Simulation summary

Task: estimate the HSE06 result for TlNa2Cl3 (Immm, #71) (remark: doubtful).
Answer: hole mass (harmonic mean over directions) 0.779 m_e

Task: estimate the HSE06 result for hexagonal VB2 (+3% [0001]/[1-100] shear strain).
Answer: lowest optical phonon at the zone centre (negative if imaginary) 462.4 cm⁻¹

Task: estimate the HISS+SOC result for Cu2BaSe2 (P-3m1, #164) (in the SrCu2Se2 lattice).
Answer: lowest optical phonon at the zone centre (negative if imaginary) 54.30 cm⁻¹

Task: estimate the PBEsol result for VZrPtS6 (P3m1) (on the lattice of HfZrPtS6).
Answer: calculated band gap 0.00 eV